DFT results

When an In atom (bonded to 5 O; 3.01 Å from the defect) at an O vacancy holding one H (charge +1; as H on metal; the missing O was bonded to 3 In and 1 Zn; nearest metals In at 2.2 Å, In at 2.5 Å, Zn at 2.5 Å, In at 2.5 Å and In at 3.0 Å) in amorphous InGaZnO_x (In/Ga/Zn molar ratio 1/3/6) is calculated with HSE06 on r2SCAN geometries (remark: such values missed their lab check, which had only other elements; a learned potential made the glass), the quadrupole coupling C_Q of ¹¹⁵In is -196 MHz.